Computed values

PBEsol predicts that ordered Zr0.5Ti0.5Ta6W (Fm-3, #202) has a volume per atom of 17.9 A^3/atom. GW (G₀W₀@r²SCAN) gives In2Ga5P6Sb (R3m, #160) (biaxially strained by +0.75% in the (0001) plane) a calculated lowest direct bandgap of 0.905 eV. PET-MAD-S 1.6 (machine-learned potential) predicts that TaV2Si6 (C222, #21) (biaxially strained by +3% in the (001) plane) has a volume per atom of 13.7 A^3/atom. rVV10 predicts that C46H26Br6N8O12 (P-1) (at 1.5 GPa) has a largest C–ligand distance in the first coordination shell of 1.555 angstrom and a ΔV/V of -7.857 %. PBEsol gives Fe2Pd5 (C2/c, #15) a lattice parameter a of 12.04 angstrom, a lattice parameter b of 4.640 angstrom, a cell length c of 6.989 angstrom, a ρ of 10.98 g/cm3, a mean nearest-neighbor separation of 2.619 angstrom and a lattice angle β of the conventional cell of 94.11 degrees. vdW-DF3-opt2 predicts that C8H5ClN4 (P-1) has a calculated lowest direct bandgap of 2.523 eV. GAM gives Co2CuAl4 (R-3m, #166) (same cell size and shape as Ir2CuAl4) a density of states N(E) averaged over approximately E_F ± 0.2 eV of 0.460 states/eV per atom. optPBE-vdW gives MnAg2 (C2/m, #12) a net spin moment of 0.00 μ_B/atom. HLE17 predicts that C4H6Cl10Si4 (P-1) has a direction-averaged hole mass m_h (harmonic mean) of 2.740 m₀. MACE-MPA-0 (machine-learned potential) predicts that Sr2Au3Ag4 (Fmmm, #69) (uniaxial strain ε = -0.75% along [001]) has an E_strained − E_unstrained of 0.291 meV per atom and a longitudinal stress in uniaxial tension (+) or compression (−) of -0.556 GPa. PBEsol gives Fe2Pd2Ni5 (C2/m, #12) (biaxially strained by +3% in the (010) plane) a lattice parameter a of 11.08 angstrom, a lattice parameter b of 3.427 angstrom, a cell length c of 5.914 angstrom, a ρ of 9.624 g/cm3, a mean nearest-neighbor separation of 2.462 angstrom and a minimum first-shell distance around Fe of 2.411 angstrom. PBEsol predicts that Y3Sc2In2N7 (I4/mmm, #139) (remark: doubtful: the gap is so narrow that the bands may be inverted) has an average electron effective mass of 0.18 m₀. MS2 gives GaAl2C (R-3m, #166) a density of states N(E) averaged over approximately E_F ± 0.2 eV of 0.113 states/eV per atom. BEEF-vdW gives Bi2TeO6 (Aea2) (+1.5% biaxial strain in the (001) plane) a calculated E_gap of 1.51 eV. r2SCAN predicts that Cu3AgCd2Si2Se4Te4 (C2, #5) (same cell size and shape as Cu3AgCd2Si2S4Te4) has an average electron effective mass of 0.14 m₀. r2SCAN gives TiTa2Mo5 (I4/mmm, #139) (uniaxial strain ε = +1.6% along [110]) a mean strain normal to the load axis of -0.584 %. HSE06+D3 gives AlAsSiS (P3m1, #156) (biaxially strained by -1% in the (0001) plane) a strain component in the direction normal to (0001) of 0.566 %. r2SCAN predicts that TiCoGe (P-62m) has a calculated E_gap of 0.00 eV. MACE-MPA-0 (machine-learned potential) predicts that SrCuMnGe2 (I-4m2, #119) has a bulk modulus B_0 of 60 GPa. PET-MAD-S 1.6+D3(BJ) (machine-learned potential) gives CsNa2PSe4 (I-42m, #121) a ΔE_f of -0.96 eV atom⁻¹. MS0 predicts that CoAu7Si2 (I4/mmm, #139) (remark: doubtful: it includes the strain energy of another functional's geometry) has a ΔE_f of 0.10 eV atom⁻¹. r2SCAN predicts that Lu2AlNbO7 (Cm, #8) (ε_biax = +1.6% in the (001) plane, all other strains zero) (remark: doubtful) has an average electron effective mass of 2.75 m₀. r2SCAN gives YAlB2O6 (R-3, #148) a second-order elastic constant C33 of 229.3 GPa, a second-order elastic constant C44 of 74.67 GPa, a ν_VRH of 0.293, a polycrystalline longitudinal elastic wave velocity v_l of 8.681 km/s, a polycrystalline transverse sound velocity of 4.697 km/s and an elastic Debye temperature θ_D of 730.9 K. PBEsol predicts that SiO2 (Ama2) (at 12 GPa) has a direction-averaged hole mass m_h (harmonic mean) of 2.915 m₀.